{"compound": "amorphous InGaZnO4 cooled from the melt at 3 K/ps", "system": "Ga atom (neighbours O at 1.88, 1.91, 2.06 and 2.08 Å; H at 1.60 Å; nearest metal Ga at 3.05 Å; 1.58 Å from the defect) at an O vacancy holding two H (charge 0; as two H on metals; the missing O was bonded to 3 Ga; nearest metals Ga at 1.6 Å, Ga at 2.1 Å, Ga at 2.8 Å, Ga at 2.9 Å and Zn at 3.3 Å)", "method": "r2SCAN ΔSCF", "remark": "not checked against measurements; a learned potential made the glass; includes a lasting rearrangement of the glass", "gallium 2p core-level binding energy minus its mean value in the film without defects [eV]": -0.03}